V3AlC2 (space group P63/mmc), neutral Al-on-V antisite (3-fold site), 48-atom cell, from the pure elements; HSE (remark: doubtful: it includes the strain energy of another functional's geometry); defect formation energy 1.71 eV
ZrRuFeSn (space group F-43m), Vac$_{Sn}^{×}$ center, 32 atoms per supercell, pure elements as reference; r²SCAN+rVV10 (remark: doubtful: the cells may be in different spin or electronic states, so their differences needn't come from the stated change); defect formation energy 5.78 eV
Sc$_5$Pd$_4$Si$_6$ (space group C2/m), Vac$_{Si}^{×}$ center (next to 2 Pd, 6 Sc and 1 Si), 30 atoms per supercell, pure elements as reference; SevenNet-l3i5 (machine-learned potential); defect formation energy 1.96 eV
TiPt$_3$SSe$_7$ (space group Cm), Vac$_{Pt}^{×}$ center (site 1 of 3), 24 atoms per supercell, pure elements as reference; rVV10 (remark: doubtful: it relaxed to a cell whose proportions differ from the given one's by over 8%); defect formation energy 2.78 eV
Ti$_2$ZnGa (space group P4/mmm), Ga$_{Ti}^{×}$ center, 32 atoms per supercell, pure elements as reference; r²SCAN+D3(BJ)-ATM; defect formation energy 0.41 eV
GaSb (space group P42/mnm), neutral Sb vacancy, 32-atom cell, Ga-rich; DFT-LDA (remark: doubtful: it includes the strain energy of another functional's geometry); defect formation energy 2.63 eV
CsAgZrF6 (space group P312), neutral F interstitial, 27-atom cell, from the pure elements; GGA-PBEsol; defect formation energy -1.28 eV
Pb6S2Se3Te (space group P-1), neutral S vacancy, 36-atom cell, from the pure elements; DFT-LDA (remark: doubtful: it includes the strain energy of another functional's geometry); defect formation energy 2.49 eV